Simulation summary

Calculations on Ge on Si's site next to Mg on Si's site in 4H-SiC [P63mc] (on the hexagonal site of Si and the quasi-cubic site of Si, net spin 1 μB at charge -1 and 0 μB at charge -2) with HISS (remark: the pair isn't bound at some charges; such values missed their lab check) yield an emission width at 0 K (electron capture at charge -1) of 0.45 eV and an emission width at 0 K (hole capture at charge -2) of 0.40 eV.

Calculations on a pair made of a Sn atom occupying a Hf lattice site and an interstitial Li atom (Sn_Hf–Li_i) in baddeleyite-type hafnium oxide (net spin moment: 1 μB for charge 0, 0 μB for charge -1, metastable defect configuration for charge 0) with DD-r²SCAN (remark: one charge is never the lowest (negative U); the host also self-traps holes; such values missed their lab check) yield an emission width at 0 K (hole capture at charge -1) of 0.58 eV.

Calculations on N on O's site next to a vacancy of O in α-Al2O3 [R-3c] (net spin 1 μB at charge +2 and 0 μB at charge +1, in a metastable form at charge +2) with DD-r²SCAN (remark: such values missed their lab check) yield an emission width at 0 K (electron capture at charge +2) of 0.81 eV and an emission width at 0 K (hole capture at charge +1) of 0.79 eV.

Calculations on As on N's site next to B on Ga's site in wurtzite GaN [P63mc] (net spin 1 μB at charge +1 and 0 μB at charge 0) with DD-r²SCAN (remark: such values missed their lab check) yield an emission width at 0 K (electron capture at charge +1) of 0.51 eV.